Simulation summary

wurtzite Al0.67Sc0.33N with Be on 2.08% of the cation sites and O on 2.08% of the anion sites (stress-free, one quasi-random Al31Sc16BeN47O cell) was studied in PBEsol (remark: the same calculation in r2SCAN+rVV10 missed its lab check), where its ε∞ (E ⊥ c) equals 5.36 and its optical dielectric constant along the c-axis equals 5.68.
Within PBEsol, wurtzite-structure AlN containing 16.7 at.% zinc and 16.7 at.% zirconium relative to total cations ((0001) film, biaxial strain ε = 0%, one quasi-random cation arrangement in an Al₃₂Zn₈Zr₈N₄₈ cell) (remark: the same calculation in r2SCAN+rVV10 missed its lab check) is found to have an ε∞ (E ⊥ c) of 5.75 and an optical dielectric constant along the c-axis of 5.99.
wurtzite-structure GaN containing 4.17 at.% calcium and 4.17 at.% hafnium relative to total cations (stress-free, Ga₄₄Ca₂Hf₂N₄₈ SQS supercell, one configuration) was studied in LDA (remark: the same calculation in r2SCAN+rVV10 missed its lab check), where its ε∞ (E ⊥ c) equals 5.81 and its optical dielectric constant along the c-axis equals 6.01.
In-substituted wurtzite GaN (16.7% cation-site substitution) (stress-free, Ga₄₀In₈N₄₈ SQS supercell, one configuration) was studied in PBEsol (remark: the same calculation in r2SCAN+rVV10 missed its lab check), where its ε∞ (E ⊥ c) equals 6.29 and its optical dielectric constant along the c-axis equals 6.50.